DFT results

amorphous-phase Ti54C36N10, rapidly cooled from the liquid state
functional: r²SCAN on PBEsol geometries
remark: some light atoms bonded to each other; a learned potential made the glass
Ti share of the Fermi-level PDOS (approx.): 93 %
C share of the Fermi-level PDOS (approx.): 5 %
N share of the Fermi-level PDOS (approx.): 2 %

NiSi in Pnma, randomly placed Si atoms on Ni sites, 6.2 per 100 lattice sites, or 12% of the Ni sites
functional: r²SCAN on PBEsol geometries
remark: a cell changed shape, which a film might not allow
approx. Ni share of PDOS(EF): 76 %
approx. Si share of PDOS(EF): 24 %

vanadium disilicide in P6222, O atoms dispersed at random in the lattice interstices, N_defects/N_sites = 3.2/100
functional: r²SCAN on PBEsol geometries
remark: the interstitials may not be on their most stable site
approx. V share of PDOS(EF): 93 %
approx. Si share of PDOS(EF): 7 %
approx. O share of PDOS(EF): 1 %

Cu in Fm-3m, randomly placed interstitial O atoms, 12.0 per 100 lattice sites
functional: r²SCAN on PBEsol geometries
approx. Cu share of PDOS(EF): 91 %
approx. O share of PDOS(EF): 9 %

titanium(IV) carbide in Fm-3m, randomly distributed Ti vacancies, defect-to-lattice-site ratio 5.8:100, corresponding to 12% of the titanium positions
functional: r²SCAN on PBEsol geometries
remark: many defects may have changed form on relaxing; some light atoms bonded to each other
approx. Ti share of PDOS(EF): 55 %
approx. C share of PDOS(EF): 45 %

tungsten silicide in I4/mmm, anti-site disordering, long-range atomic order 0.76, ordered limit 1, random limit 0
functional: r²SCAN on PBEsol geometries
approx. W share of PDOS(EF): 78 %
approx. Si share of PDOS(EF): 22 %

titanium disilicide in Cmcm, O atoms dispersed at random in the lattice interstices, N_defects/N_sites = 3.0/100
functional: r²SCAN on PBEsol geometries
approx. Ti share of PDOS(EF): 82 %
approx. Si share of PDOS(EF): 17 %
approx. O share of PDOS(EF): 1 %

Ni2Al3 in P-3m1, antisite disorder, long-range order parameter 0.75, where 1 is ordered and 0 random
functional: r²SCAN on PBEsol geometries
approx. Al share of PDOS(EF): 13 %
approx. Ni share of PDOS(EF): 87 %

amorphous-phase Rh80C20, rapidly cooled from the liquid state
functional: r²SCAN on PBEsol geometries
remark: some light atoms bonded to each other; not fully relaxed; a learned potential made the glass
Rh share of the Fermi-level PDOS (approx.): 99 %
C share of the Fermi-level PDOS (approx.): 1 %

tantalum(III) nitride in P-6m2, randomly distributed Si_Ta substitutional defects, defect-to-lattice-site ratio 11.8:100, corresponding to 24% of the tantalum positions
functional: r²SCAN on PBEsol geometries
remark: many defects may have changed form on relaxing
approx. Ta share of PDOS(EF): 80 %
approx. N share of PDOS(EF): 15 %
approx. Si share of PDOS(EF): 5 %

nickel disilicide in Fm-3m, randomly distributed C_Si substitutional defects, defect-to-lattice-site ratio 2.9:100, corresponding to 4% of the silicon positions
functional: r²SCAN on PBEsol geometries
approx. Ni share of PDOS(EF): 66 %
approx. Si share of PDOS(EF): 32 %
approx. C share of PDOS(EF): 3 %

intermetallic Ru2Al3 in I4/mmm, randomly distributed Ru_Al substitutional defects, defect-to-lattice-site ratio 6.0:100, corresponding to 10% of the aluminum positions
functional: r²SCAN on PBEsol geometries
remark: run without spin, though such a defect may be magnetic
approx. Al share of PDOS(EF): 3 %
approx. Ru share of PDOS(EF): 97 %

intermetallic Mo3Al in Pm-3n, O atoms dispersed at random in the lattice interstices, N_defects/N_sites = 6.2/100
functional: r²SCAN on PBEsol geometries
approx. Al share of PDOS(EF): 1 %
approx. Mo share of PDOS(EF): 97 %
approx. O share of PDOS(EF): 2 %

Ta2Si in I4/mcm, randomly placed Ta atoms on Si sites, 6.2 per 100 lattice sites, or 19% of the Si sites
functional: r²SCAN on PBEsol geometries
remark: many defects may have changed form on relaxing
approx. Ta share of PDOS(EF): 100 %
approx. Si share of PDOS(EF): 0.0 %

Mo3Si in Pm-3n, randomly placed Si atoms on Mo sites, 3.1 per 100 lattice sites, or 4% of the Mo sites
functional: r²SCAN on PBEsol geometries
approx. Si share of PDOS(EF): 3 %
approx. Mo share of PDOS(EF): 97 %

platinum monosilicide in Pnma, randomly distributed Pt_Si substitutional defects, defect-to-lattice-site ratio 12.0:100, corresponding to 24% of the silicon positions
functional: r²SCAN on PBEsol geometries
remark: the perfect host distorts too; the lattice partly rebuilt itself on relaxing; a cell changed shape, which a film might not allow
approx. Si share of PDOS(EF): 11 %
approx. Pt share of PDOS(EF): 89 %